DFT results

Formula & Case & Method & Remark & Electric quadrupole coupling constant C_Q of the O-17 nucleus [MHz] \\
\hline
InGaZnO$_{4}$ in the amorphous state & O atom (bonded to 4 Zn; 2.85 Å from the defect) at an O vacancy holding one H (charge -1; as H on metal; the missing O was bonded to 1 Ga and 2 Zn; nearest metals Zn at 1.9 Å, Ga at 2.0 Å, Zn at 2.1 Å, Ga at 2.6 Å and Zn at 2.9 Å) & HSE06 on r2SCAN geometries & such values missed their lab check; a learned potential made the glass; metals trap two of the electrons, and in HSE06 such forms are almost never as stable as charge +1; includes a lasting rearrangement of the glass & -1.91 \\